Calculated properties

Formula, Symmetry, Case, Method, Remark, ΔE_sub [eV]
SnTe2, P6_3mc, "Bi incorporated on the Sn sublattice, 1 of 8 replaced", optB86b-vdW, doubtful: it includes the strain energy of another functional's geometry, 0.10